Simulation summary

transition-state theory on RPBE with PBEsol's prefactor run on a single Al adatom on Pt(111) under 1.5% of biaxial tension (remark: not checked against measurements) finished: single-path hopping rate in the most favourable direction at 25 °C = 6.1e+08 s⁻¹, single-path hopping rate in the most favourable direction at 100 °C = 3.7e+09 s⁻¹, single-path hopping rate in the most favourable direction at 250 °C = 2.9e+10 s⁻¹, single-path hopping rate in the most favourable direction at 400 °C = 9.1e+10 s⁻¹
r2SCAN+rVV10//rev-vdW-DF2 run on the reaction RhCp(CO)* → Rh(CO)* + (Cp)* on Rh(100) (remark: the same calculation in rev-vdW-DF2 missed its lab check; a ligand is bound by another atom than usual; an adsorbate's ring lies on the surface, and has nearly left its metal) finished: intrinsic activation energy of the surface step, from the adsorbed reactant = 0.63 eV
r2SCAN+rVV10//rev-vdW-DF2 run on MoO₂I₂ adsorbed on NH-precovered Mo(321) with 12.6 NH per nm², 1.11 nm² cell (remark: the same calculation in rev-vdW-DF2 missed its lab check on clean surfaces; it may split as it lands; the clean surface was searched harder than the layer) finished: ΔE_ads relative to the clean surface (positive = weaker adsorption) = 3.17 eV
r2SCAN on HSE06 geometries run on wurtzite gallium nitride, pair made of substitutional P on the N site and a Be interstitial defect, charge +1, spin 1/2, about Cs symmetry, nucleus: Ga with 4 N at 1.94 to 2.09 Å and 1 Be at 2.40 Å, 2.4 Å from the atom with the most spin, mean of 2 alike (remark: this charge is never the stable one; the isotropic part lacks core polarization; in a test radical the isotropic part was over 25% off the all-electron value) finished: isotropic hyperfine parameter a(⁶⁹Ga) = 21.1 MHz, ⁶⁹Ga anisotropic hyperfine parameter b (A∥ = a + 2b) = 16.1 MHz
r2SCAN molecular dynamics run on Si₀.₅Ge₀.₅(100) (2×1), H-capped on every dimer atom, with 13.1 nm⁻² of extra O added, recoil ejection of SiO2(OH)2 from the surface, kick along the outward normal to the group SiO2(OH)2 as a whole with ligands that it shared with its neighbours, which has 1 O-Ge and 1 O-Si bonds to the surface and whose Si lies 1.80 Å below the highest atom, 1.22 nm² cell at 0 K, one trajectory after a recoil of 12.43 eV, the departing fragment being the kicked atoms with any ligands that hung on them, less any that have broken away (remark: may be off, as the trajectory didn't conserve energy well) finished: peak force opposing the fragment's departure = 7.76 eV/Å, rise of the departing fragment at the greatest force = 0.93 angstrom
r2SCAN molecular dynamics run on hydroxylated α-Al2O3(0001), with 15.3 bridging OH per nm², recoil ejection of H from the surface, kick along the outward normal to the H atom, which has 1 H-O bond to the surface and is outermost, 1.37 nm² cell at 0 K, one trajectory after a recoil of 5.321 eV finished: ΔE_pot(t = 1.87 fs) = 2.55 eV, ΔE_pot(t = 4.96 fs) = 4.48 eV, ΔE_pot(t = 10.49 fs) = 4.91 eV, ΔE_pot(t = 17.9 fs) = 5.02 eV, ΔE_pot(t = 26.05 fs) = 5.06 eV
r2SCAN+rVV10 run on hydroxylated monoclinic ZrO2(-111), with 4.5 bridging OH per nm², O atom (bonded to H and O; donating an H bond to O) of intact adsorbed H2O2, coverage 0.75 per nm² (remark: at best metastable, as a reacted form is lower; a bond of the surface opens) finished: O–H bond length = 0.99 angstrom, O-O bond distance = 1.45 angstrom, H-bond distance between its own H and the accepting O atom = 1.75 angstrom, height h above the top non-H atom of the adsorbate-free slab = 1.6 angstrom
G0W0@ωB97X-D3(BJ)//ωB97X-D3(BJ) run on gaseous NbOCl3, name: trichlorooxoniobium (remark: not checked against measurements) finished: binding energy of the occupied level numbered 1 from the HOMO, degenerate sets counted once = 12.3 eV, binding energy of the occupied level numbered 2 from the HOMO, degenerate sets counted once = 12.3 eV, binding energy of the occupied level numbered 3 from the HOMO, degenerate sets counted once = 12.6 eV, binding energy of the occupied level numbered 4 from the HOMO, degenerate sets counted once = 12.9 eV, binding energy of the occupied level numbered 5 from the HOMO, degenerate sets counted once = 13.9 eV, binding energy of the occupied level numbered 6 from the HOMO, degenerate sets counted once = 13.9 eV
ωB97X-D3(BJ) run on gaseous Hf(OMe)4(SMe2)⁻, doublet, in loosely held pieces, anion of: (dimethyl sulfide)tetramethoxohafnium finished: ZPE = 6.416 eV
DFT-HSE06 run on periclase (magnesium oxide), substitutional Fe on the Mg site, charge +2, spin 2, about D4h symmetry, nucleus: Mg with 6 O at 2.06 to 2.16 Å, 4.25 Å from the atom with the most spin, mean of 2 alike finished: CQ(²⁵Mg) = 2.05 MHz, asymmetry of the EFG tensor = 0.00, N↑ − N↓ in the atom's Voronoi cell = 0.006 electrons, atomic s spin population ρs (PAW sphere) = 0.001 electrons, PAW-sphere p spin population of the atom = 0.001 electrons, d-orbital spin population in the atom's PAW sphere = 0.001 electrons
PBEsol on HSE06 geometries run on HZO (Pc), pair made of substitutional N on the O site and substitutional N on the O site, polar orthorhombic phase, Hf and Zr in alternate (001) planes, charge -1, spin 1/2, on the O site with 2 Hf and 1 Zr at a mean 2.11 Å and the O site with 2 Hf and 2 Zr at a mean 2.19 Å, about C1 symmetry, nucleus: N with 2 Zr at 2.09 to 2.20 Å and 2 Hf at 2.11 to 2.18 Å, part of the defect, 2.84 Å from the atom with the most spin (remark: this charge is never the stable one) finished: ¹⁴N isotropic hyperfine coupling constant = 5.35 MHz, dipolar hyperfine coupling T of ¹⁴N (A∥ = A_iso + 2T) = 4.85 MHz, CQ(¹⁴N) = -1.11 MHz, N↑ − N↓ in the atom's Voronoi cell = 0.098 electrons
LAK on r2SCAN geometries run on amorphous In-Ga oxide (In:Ga = 1:1), O atom (bonded to 2 In and 1 Ga; 2.86 Å from the defect) at an O vacancy (charge +2; the missing O was bonded to 3 In; nearest metals In at 2.7 Å, In at 2.7 Å, Ga at 2.8 Å, In at 2.9 Å and In at 3.2 Å) (remark: such values missed their lab check; a learned potential made the glass) finished: electric quadrupole coupling constant C_Q of the O-17 nucleus = 4.79 MHz
DFT-r2SCAN run on an extra F atom in amorphous Ir45Ta55, in one cell, at the highest saddle of the easiest endless path, with nearby atoms Ta 2.04, Ta 2.09, Ta 2.26 Å away (remark: a learned potential made the glass; no mode is imaginary here, as the unstable one also moves the host) finished: F vibrational frequency (frozen host, lowest of three modes) = 148 1/cm, frequency of the second-lowest of the three fluorine vibrational modes with the host held fixed = 355 1/cm, ω_max of the three F vibrational modes in the frozen-host approximation = 474 1/cm
DFT-HSE06 run on monoclinic hafnia, substitutional Os on the Hf site, charge +3, spin 1/2, about C1 symmetry, nucleus: Os with 7 O at 1.83 to 2.16 Å, part of the defect and with the most spin finished: N↑ − N↓ in the atom's Voronoi cell = 0.667 electrons, atomic s spin population ρs (PAW sphere) = 0.037 electrons, PAW-sphere p spin population of the atom = 0.007 electrons, d-orbital spin population in the atom's PAW sphere = 0.671 electrons, f-electron spin density integrated over the atomic PAW sphere = -0.010 electrons
LAK on r2SCAN geometries run on indium gallium oxide (amorphous, 1 In per 2 Ga), H on metal at interstitial H (charge -1) (remark: such values missed their lab check, which had only other elements; a learned potential made the glass; some sites include a lasting rearrangement of the glass; most sites probably have a lower form) finished: absolute ²H quadrupole coupling constant C_Q, averaged over 32 sites = 0.069 MHz, ²H quadrupole coupling e²qQ/h (C_Q), smallest magnitude among 32 sites = 0.036 MHz, maximum magnitude of the ²H quadrupolar coupling constant C_Q over 32 sites = 0.099 MHz, site-to-site variation in the absolute ²H quadrupole coupling constant C_Q (1σ, 32 sites) = 0.019 MHz, average absolute quadrupolar coupling constant C_Q of H-2, 7 sites bonded to 1 Ga = 0.086 MHz, average absolute quadrupolar coupling constant C_Q of H-2, 5 sites bonded to 2 Ga = 0.084 MHz
RPBE-D3//r2SCAN+rVV10 run on Ta(NtBu)(NEt2)3 adsorbed on a free monolayer of WSe2, coverage 0.66 per nm², intact (remark: not checked against measurements) finished: ΔE_ads (negative means binding) = -1.18 eV